First-principles data

[r²SCAN] ε-Co3N, [0001] axis strained uniaxially by +1.5%: atomic volume = 9.6 Å³ per atom
[PET-OMat-S (machine-learned potential)] Ti3AgN (P63/mmc): atomic volume = 14.4 Å³ per atom